{"compound": "UO₂(OH)₂·H₂O", "space_group": "Pnc2, No. 30", "method": "r²SCAN+rVV10", "remark": "or more", "electron effective mass in the heaviest direction [m₀]": 50}